- Pt<sub>2</sub>Ca<sub>2</sub>O<sub>7</sub> (space group Fd-3m): r2SCAN shear modulus of elasticity 72.9 GPa, E-modulus 190 GPa, Poisson's ratio ν 0.30, theoretical density 7.25 g/cm³, bulk modulus 163 GPa, universal anisotropy index A^U 0.03
- Al<sub>2</sub>Sr<sub>2</sub>BaAs<sub>4</sub> (space group C2/m): r2SCAN+rVV10 shear modulus of elasticity 20.8 GPa, E-modulus 51.9 GPa, Poisson's ratio ν 0.25, theoretical density 4.22 g/cm³, bulk modulus 28.5 GPa, universal anisotropy index A^U 2.2
- SrMg2Ag4Al (space group R-3m): r2SCAN shear modulus of elasticity 21.8 GPa, E-modulus 57.3 GPa, Poisson's ratio ν 0.31, theoretical density 5.73 g/cm³, bulk modulus 49.4 GPa, universal anisotropy index A^U 1.8
- Heusler MnPd<sub>2</sub>Ge (space group Fm-3m): r2SCAN shear modulus of elasticity 23.1 GPa, E-modulus 65.9 GPa, Poisson's ratio ν 0.43, theoretical density 9.55 g/cm³, bulk modulus 148 GPa, universal anisotropy index A^U 9.8
- Ge2ON2 (space group Cmc21): r2SCAN shear modulus of elasticity 62.3 GPa, E-modulus 131 GPa, Poisson's ratio ν 0.05, theoretical density 4.81 g/cm³, bulk modulus 31.6 GPa, universal anisotropy index A^U 2.9
- Zn<sub>7</sub>Mg<sub>6</sub> (space group R-3m): r2SCAN shear modulus of elasticity 32.3 GPa, E-modulus 82.8 GPa, Poisson's ratio ν 0.28, theoretical density 4.49 g/cm³, bulk modulus 62.6 GPa, universal anisotropy index A^U 0.20
- In<sub>2</sub>Te<sub>5</sub> (space group C2/m): r2SCAN+rVV10 shear modulus of elasticity 12.6 GPa, E-modulus 31.3 GPa, Poisson's ratio ν 0.24, theoretical density 5.94 g/cm³, bulk modulus 18.6 GPa, universal anisotropy index A^U 1.0
- InAg<sub>2</sub>CaS<sub>4</sub> (space group I-42m): r2SCAN shear modulus of elasticity 15.8 GPa, E-modulus 43.3 GPa, Poisson's ratio ν 0.37, theoretical density 4.69 g/cm³, bulk modulus 53.8 GPa, universal anisotropy index A^U 3.8
- Pt<sub>4</sub>TiHf<sub>2</sub>Sb<sub>4</sub> (space group I-42m): r2SCAN shear modulus of elasticity 53.5 GPa, E-modulus 141 GPa, Poisson's ratio ν 0.32, theoretical density 11.3 g/cm³, bulk modulus 129 GPa, universal anisotropy index A^U 0.18
- Au<sub>4</sub>MgY<sub>3</sub> (space group R-3m): r2SCAN shear modulus of elasticity 21.5 GPa, E-modulus 59.5 GPa, Poisson's ratio ν 0.39, theoretical density 10.2 g/cm³, bulk modulus 87.1 GPa, universal anisotropy index A^U 1.6
- Zn<sub>2</sub>LaSr (space group P4/mmm): r2SCAN shear modulus of elasticity 23.4 GPa, E-modulus 58.1 GPa, Poisson's ratio ν 0.24, theoretical density 5.32 g/cm³, bulk modulus 36.9 GPa, universal anisotropy index A^U 0.15
- Eu3Al2Ge4 (space group C2/m): r2SCAN shear modulus of elasticity 37.9 GPa, E-modulus 92.8 GPa, Poisson's ratio ν 0.22, theoretical density 6.45 g/cm³, bulk modulus 54.6 GPa, universal anisotropy index A^U 0.76